DFT results

oxygen vacancy complexed with NH in the vicinity of the SiO$_2$/InGaZnO$_4$ interface (both amorphous, model 2), 0.4 Å into the amorphous SiO2 from interface 1 | HSE06 hybrid DFT (remark: one site in one model; shallow levels aren't counted) | stable defect charge from VBM to CBM of amorphous InGaZnO$_4$: 0.00 e
pair of neutral Co and Br atoms in vacuum, lowest electronic state found, classical scattering by the repulsive part of the potential, by centre-of-mass energy | scalar-relativistic ωB97M-V (remark: not checked against measurements) | transport cross section at 100 eV: 3.69 Å² | transport cross section at 300 eV: 2.34 Å² | transport cross section at 1000 eV: 1.28 Å² | transport cross section at 3000 eV: 0.648 Å²
tellurium at the Σ9 (221)[1$\bar{1}$0] symmetric tilt grain boundary in fcc copper, substituting for Cu 2.2 Å from the boundary plane, one solute atom per 0.77 nm² | r2SCAN meta-GGA (remark: this method missed its lab check) | solute segregation energy, referenced to a substitutional site in bulk Cu (negative values favour segregation): -0.37 eV
single F-for-O substitution in amorphous-phase In$_2$O$_3$, at an O site originally bonded to In at 2.12 Å, In at 2.13 Å, In at 2.26 Å, In at 2.36 Å, Fermi level at the conduction band minimum, against ½F2 and ½O2 | r2SCAN meta-GGA (remark: a learned potential made the glass; not checked against measurements; one site in one model) | defect formation energy E^f[X^q] for q = +1: -1.53 eV
GaAs, Se at the As position (Se$_\text{As}$) | r2SCAN with HSE06 band edges + a hydrogenic model with r2SCAN's band mass (remark: spin-orbit coupling matters here, and is left out; this method missed its lab check) | donor level (+1/0) above E$_v$: 1.35 eV | donor level (+1/0) below E$_c$: 0.01 eV [expt.: GaAs (zincblende, F-43m): defect level below the conduction band 0.0059 eV (for Se, donor), defect level below the conduction band 0.00589 eV (for Se, donor)]
AlRe$_2$ [I4/mmm], interstitial C (C$_\text{i}$) | r2SCAN meta-GGA (remark: not checked against measurements) | E$_f$ − E$_f$,min for C sites, Re-rich limit bounded by zero native defect formation energy: 0.00 eV | E$_f$ − E$_f$,min for C sites, Al-rich limit bounded by zero native defect formation energy: 0.00 eV | formation energy relative to the most stable C site, at the midpoint of the chemical potential range: 0.00 eV
4H-SiC(0001) passivated with hydrogen except at the sites involved, reaction SiH3* + H* → SiH2* + H2(g) (elimination from an adsorbed fragment; the group's H leaves with the other site's H, and its Si atom bonds to that site) at two neighbouring top atoms (Si-SiH3 and Si-H), 0.98 nm² cell | r2SCAN+rVV10 | zero-point correction to the activation barrier: -0.11 eV | zero-point correction to the reaction energy (to the separated products): -0.17 eV
bare a-InGaZnO$_4$ surface, F atom (bonded to W; one of 4 alike) of intact adsorbed WF6, coverage 0.86 per nm² | r2SCAN ΔSCF on r2SCAN+rVV10 geometries (remark: not checked against measurements; one small patch, and a learned potential made the glass; partly dissociated, with a bond stretched by over 18%; a bond of the surface opens; less sure, as electrons probably drifted into a level that the hole pulls down) | ΔBE(F 1s) vs. F bonded to W in WF$_6$(g): -1.97 eV | final-state effect on the F 1s core-electron binding energy shift from F bonded to W in gaseous WF$_6$: -1.23 eV
TaSi$_2$ [P6$_2$22], interstitial O (O$_\text{i}$) | r2SCAN meta-GGA | relaxation volume V$_{rel}$ calculated with a supercell of 243 lattice sites: 8.2 Å³ | nearest defect atom–Si distance: 1.68 angstrom | QTAIM charge of the O defect atom: -1.76 e
clean Si(111)-2×2 with adatoms, band of the Si-Si stretch of SiH3 bonded to Si (mixed with the motion of the slab's own bonds; one mode per cell) at the reacting site after the step SiH4(g) → SiH3* + H* (at an adatom and the nearest rest atom (bare Si and bare Si)), 1.5 nm² cell | r2SCAN+rVV10 (remark: not checked against measurements; this method's intensities are noisy on Si and Ge, and weak ones by twofold or more; the product may have lower forms) | surface-normal component of the infrared intensity per cell: 0.1 km/mol
Mg+Nb co-substituted rocksalt GaN (cation-site fractions: 16.7% Mg, 8.33% Nb), stress-free, one quasi-random Ga36Mg8Nb4N48 cell | DFT-LDA (remark: the same calculation in r2SCAN+rVV10 missed its lab check) | E − E$_{wz}$: 517.8 meV per formula unit
hydrogenated silicon nitride glass (SiN:H, H atomic fraction 20%) represented by Si$_{44}$N$_{62}$H$_{26}$, reaction Si-H + CH3OH → Si-OCH3 + H2 of one molecule with one Si-H bond, at one 1.48 Å bond picked as typical, with the attacked Si bonded to 1 H and 3 N, and the leaving H to 1 Si | r2SCAN+rVV10 (remark: the glass is a bond-switching model) | ZPE correction to the energy of the reactant complex (relative to the isolated molecule and pristine glass): 0.11 eV | zero-point energy (ZPE) contribution to the transition state energy, referenced to the isolated molecule and the empty glass: -0.03 eV | zero-point vibrational energy correction to ΔE$_{rxn}$ (from the separated molecule and glass, by-product taken out to the gas phase): -0.16 eV
pair of neutral Nb and Ir atoms in vacuum, lowest electronic state found, relative to the separate atoms | scalar-relativistic PBE0 (remark: not checked against measurements) | V(r = 0.8 Å): 650.9 eV | V(r = 0.9 Å): 384.9 eV | V(r = 1 Å): 229.5 eV
β-Si3N4(0001) with 6.0 NH2 and 6.0 NH per nm², band of the antisymmetric Si-N stretch of N bonded to Hf and two Si (one mode per cell) at the reacting site after the step N-H* + Hf(OMe)4 → N-Hf(OMe)3* + MeOH, 1.5 nm² cell | GGA-PBEsol (remark: the product may have lower forms) | mean internuclear distance r of the bonds taking part in the stretch: 1.691 angstrom
beta-Ga2O3 [C2/m], Y on Ga's site, on the 4i site with 6 O neighbours at a mean 2.00 Å, with the pure elements as reservoirs | rev-vdW-DF2 with HSE06 band edges (remark: not checked against measurements) | midgap formation energy: -3.35 eV | most stable charge state with the Fermi level at midgap: 0.00 e
germanium-doped tetragonal-phase Hf$_{0.5}$Zr$_{0.5}$O$_2$ (P42/nmc), doping level 6.25% of cation sites, clamped to the polar phase's (111) plane at -1% biaxial strain, in its own lowest orientation, one quasi-random Hf15Zr15Ge2O64 cell | HSE06 on r2SCAN+rVV10 geometries (remark: the same calculation in r2SCAN+rVV10 missed its lab check; the tetragonal cell is distorted, and is tetragonal only on average) | energy relative to the polar orthorhombic Pca2_1 film: -18.1 meV per formula unit
gas-phase dissociative ionization e⁻ + SiMe3(O2CH) → SiMe2(O2CH)⁺ + CH3 + 2 e⁻ | r2SCAN-D4//ωB97X-D3(BJ) (remark: not checked against measurements) | 0 K thermochemical threshold energy: 9.46 eV
elementary step cyclo[C(CHCH)CHCHCHCHCH]* + O* -> cyclo[C(CHCH)CCHCHCHCH]* + OH* on the Mo(321) surface | r2SCAN+rVV10//rev-vdW-DF2 (remark: not checked against measurements) | ΔE$_{rxn}$ (species adsorbed separately): 0.65 eV
HfO$_2$ [Pca2$_1$], Ta-C pair (Ta$_\text{Hf}$–C$_\text{O}$), charge -1, at a 4-fold site of O, C1 symmetry, local vibrational mode: the only one, mainly a stretch of Ta-C | PBEsol at r2SCAN's lattice (remark: its lab check passed, but had no case like this) | vibrational frequency in the harmonic approximation: 916 cm^-1
organosilicate glass (SiCOH) in porous form (methyl:Si = 2:3, cell formula Si$_{27}$C$_{18}$O$_{45}$H$_{54}$), one HCl molecule, at one cell's lowest site, centred 3.01 Å from the nearest atom of the undisturbed glass, closest contact H to O 1.78 Å | rev-vdW-DF2 on r2SCAN+rVV10 geometries (remark: not checked against measurements; the glass is a bond-switching model) | E$_{sol}$ (vs. free gas, < 0 if bound): -0.44 eV
Hf substituting for one Sc atom at a depth of 4.9 Å in Al/Sc-terminated Al$_3$Sc(111) | rev-vdW-DF2 (remark: this method missed its lab check on pure metals) | substitutional formation energy E$_{form}$ (Hf supplied by solid hafnium, Sc removed to solid scandium): 0.19 eV
the gas-phase abstraction SiH2I2 + Cl → SiHI2 + HCl | transition-state theory with Eckart tunneling on r2SCAN-D4//ωB97X-D3(BJ) (remark: a lower saddle may exist; overstated, as the saddle lies below the reactants) | log₁₀ of the second-order rate constant (cm³ molecule⁻¹ s⁻¹) in the infinite-pressure limit at 100 °C: -9.9 | log₁₀ of the second-order rate constant (cm³ molecule⁻¹ s⁻¹) in the infinite-pressure limit at 200 °C: -10.1 | log₁₀ of the second-order rate constant (cm³ molecule⁻¹ s⁻¹) in the infinite-pressure limit at 300 °C: -10.3 | log₁₀ of the second-order rate constant (cm³ molecule⁻¹ s⁻¹) in the infinite-pressure limit at 400 °C: -10.5
V_Mo–Vac_Se defect complex in free-standing monolayer 2H-MoSe$_2$ | HSE06 hybrid DFT | stable charge state at midgap Fermi level: -1 e | highest accessible stable charge state q: 0.00 e | smallest stable q (signed): -1 e
gas-phase fragmentation of the CFBrI$_2$⁻ anion to CFI$_2$⁻ and atomic bromine | ωB97M-V//ωB97X-D3(BJ) (remark: not checked against measurements) | dissociation energy D_0: 1.72 eV